DFT results

compound, symmetry, functional, average distance from Zr to its 11 nearest neighbors [angstrom]
Zr2ScRu3P3, Amm2, DFT-PBE, 2.856